Simulation summary

compound & symmetry & case & theory & result \\
\hline
Mg$_{3}$Ag$_{4}$Al & R$\bar{3}$m & neutral silver monovacancy (14-fold site), 32-atom simulation cell & DFT (r2SCAN) & mean radial displacement of the defect's first coordination shell (positive outward) -0.031 angstrom; largest atomic shift in the host crystal 0.216 angstrom \\
ordered In$_{0.75}$Al$_{0.25}$As & P$\bar{4}$m2 & neutral indium-on-arsenic antisite defect (next to 2 Al and 2 In), 32-atom simulation cell & DFT (r2SCAN) & mean radial displacement of the defect's first coordination shell (positive outward) 0.149 angstrom; largest atomic shift in the host crystal 0.206 angstrom \\
PtNi$_{2}$Sn$_{4}$ & R$\bar{3}$m & neutral tin monovacancy (10-fold site), 28-atom simulation cell & DFT (r2SCAN) & mean radial displacement of the defect's first coordination shell (positive outward) -0.051 angstrom; largest atomic shift in the host crystal 0.233 angstrom \\
Ca$_{2}$RhZn$_{3}$ & R$\bar{3}$m & neutral rhodium-on-calcium antisite defect, 24-atom simulation cell & DFT (r2SCAN) & mean radial displacement of the defect's first coordination shell (positive outward) -0.089 angstrom; largest atomic shift in the host crystal 0.370 angstrom \\
Hf$_{2}$Zr$_{2}$C$_{3}$O & R$\bar{3}$m & neutral hafnium monovacancy, 32-atom simulation cell & DFT (r2SCAN) & mean radial displacement of the defect's first coordination shell (positive outward) 0.098 angstrom; largest atomic shift in the host crystal 0.111 angstrom \\
Y3CuAl3 & P-1 & neutral Cu vacancy, 28-atom cell & DFT (r2SCAN) & mean radial displacement of the defect's first coordination shell (positive outward) 0.107 angstrom; largest atomic shift in the host crystal 0.215 angstrom \\
CsK$_{2}$PdF$_{5}$ & P4/mbm & neutral potassium-on-cesium antisite defect, 36-atom simulation cell & hybrid DFT (HSE06) & mean radial displacement of the defect's first coordination shell (positive outward) -0.098 angstrom; largest atomic shift in the host crystal 0.125 angstrom \\
InGa$_{3}$AsSb$_{3}$ & Cm & neutral indium monovacancy, 32-atom simulation cell & DFT (r2SCAN) & mean radial displacement of the defect's first coordination shell (positive outward) -0.088 angstrom; largest atomic shift in the host crystal 0.469 angstrom \\
Ge7SSe2Te4 & Cm & neutral Ge vacancy (site 4 of 7), 42-atom cell & DFT (r2SCAN) & mean radial displacement of the defect's first coordination shell (positive outward) 0.062 angstrom; largest atomic shift in the host crystal 0.559 angstrom \\
Ge$_{3}$PO$_{4}$F$_{3}$ & P1 & neutral oxygen monovacancy (site 2 of 4), 33-atom simulation cell & hybrid DFT (HSE06) & mean radial displacement of the defect's first coordination shell (positive outward) -0.294 angstrom; largest atomic shift in the host crystal 0.731 angstrom \\
AgCrTiS$_{4}$ & P2 & neutral sulfur monovacancy (next to 2 Ag, 1 Cr and 2 Ti), 28-atom simulation cell & DFT (r2SCAN) & mean radial displacement of the defect's first coordination shell (positive outward) -0.370 angstrom; largest atomic shift in the host crystal 1.906 angstrom \\
ZrRh6Ge4 & P-6m2 & neutral Rh vacancy (5-fold site), 33-atom cell & DFT (r2SCAN) & mean radial displacement of the defect's first coordination shell (positive outward) -0.069 angstrom; largest atomic shift in the host crystal 0.161 angstrom \\
CoNi$_{2}$Cu & I$\bar{4}$m2 & neutral copper-on-nickel antisite defect (site 1 of 2), 36-atom simulation cell & DFT (PBEsol) & mean radial displacement of the defect's first coordination shell (positive outward) 0.013 angstrom; largest atomic shift in the host crystal 0.031 angstrom \\
Cu$_{7}$P & Fm$\bar{3}$m & neutral phosphorus-on-copper antisite defect (next to 12 Cu), 32-atom simulation cell & DFT (r2SCAN) & mean radial displacement of the defect's first coordination shell (positive outward) -0.002 angstrom; largest atomic shift in the host crystal 0.007 angstrom \\
Cd$_{8}$S$_{6}$SeTe & R3m & neutral cadmium monovacancy (site 7 of 8), 48-atom simulation cell & DFT (r2SCAN) & mean radial displacement of the defect's first coordination shell (positive outward) -0.056 angstrom; largest atomic shift in the host crystal 0.294 angstrom \\
PdAu2In & I-4m2 & neutral Pd-on-In antisite, 32-atom cell & DFT (r2SCAN) & mean radial displacement of the defect's first coordination shell (positive outward) -0.024 angstrom; largest atomic shift in the host crystal 0.054 angstrom \\
Ca$_{2}$Pt$_{3}$Zn & R$\bar{3}$m & neutral calcium monovacancy, 24-atom simulation cell & DFT (r2SCAN) & mean radial displacement of the defect's first coordination shell (positive outward) -0.044 angstrom; largest atomic shift in the host crystal 0.616 angstrom \\
Li$_{4}$RuH$_{6}$ & R$\bar{3}$c & neutral lithium monovacancy (6-fold site), 44-atom simulation cell & DFT (r2SCAN) & mean radial displacement of the defect's first coordination shell (positive outward) 0.117 angstrom \\
Pt$_{4}$S$_{4}$Se$_{3}$Te & Pm & neutral platinum monovacancy (site 3 of 4), 24-atom simulation cell & r2SCAN+D3(BJ) & mean radial displacement of the defect's first coordination shell (positive outward) -0.235 angstrom; largest atomic shift in the host crystal 1.930 angstrom \\
V$_{3}$Al & Cmmm & neutral vanadium monovacancy (next to 4 Al and 10 V), 36-atom simulation cell & DFT (r2SCAN) & mean radial displacement of the defect's first coordination shell (positive outward) -0.022 angstrom; largest atomic shift in the host crystal 0.186 angstrom \\
RuIrCu$_{2}$Al$_{8}$ & C222 & neutral copper-on-aluminum antisite defect (next to 11 Al, 2 Cu and 2 Ru), 36-atom simulation cell & DFT (r2SCAN) & mean radial displacement of the defect's first coordination shell (positive outward) -0.029 angstrom; largest atomic shift in the host crystal 0.140 angstrom \\
Zr2MoSi6 & C222 & neutral Si vacancy (next to 3 Mo, 5 Si and 2 Zr), 36-atom cell & DFT (r2SCAN) & mean radial displacement of the defect's first coordination shell (positive outward) -0.006 angstrom; largest atomic shift in the host crystal 0.148 angstrom \\
NbMoPt$_{2}$Al$_{4}$ & Pmm2 & neutral platinum monovacancy (next to 6 Al, 2 Mo, 2 Nb and 2 Pt), 32-atom simulation cell & DFT (r2SCAN) & mean radial displacement of the defect's first coordination shell (positive outward) -0.060 angstrom; largest atomic shift in the host crystal 1.135 angstrom \\
Pd$_{3}$AgCu$_{2}$ & P4/mmm & neutral silver monovacancy, 24-atom simulation cell & DFT (r2SCAN) & mean radial displacement of the defect's first coordination shell (positive outward) -0.036 angstrom; largest atomic shift in the host crystal 0.054 angstrom \\